1. Al2Ga4PAs5 (Pmm2): PBEsol formation enthalpy -0.37 eV/atom
2. Ta2Zr5 (I4/mmm): LAK (remark: doubtful: it includes the strain energy of another functional's geometry) formation enthalpy 0.14 eV/atom
3. Cu4TiTe3S (Cm): PET-OMAD-S (machine-learned potential) formation enthalpy -0.33 eV/atom
4. Hf5Hg (P4/mmm): HSE06 formation enthalpy -0.04 eV/atom
5. Zn2HfTiO6 (R3): N12 formation enthalpy -2.48 eV/atom
6. Mo5Cu (P4/mmm): HSE06 (remark: doubtful: it includes the strain energy of another functional's geometry) formation enthalpy 0.23 eV/atom
7. Ta2V2WMo (P4mm): r2SCAN formation enthalpy -0.07 eV/atom
8. PdZrF6 (R-3): PBEsol formation enthalpy -2.62 eV/atom
9. Mo4C3Si (Pmm2): HSE06 formation enthalpy 0.06 eV/atom
10. GaSi2Ge (R3m): rev-vdW-DF2 formation enthalpy 0.33 eV/atom
11. BePbS2 (Pmc2_1): HSE06 formation enthalpy -0.74 eV/atom
12. MoPdNi4 (F-43m): HSE06 formation enthalpy 0.12 eV/atom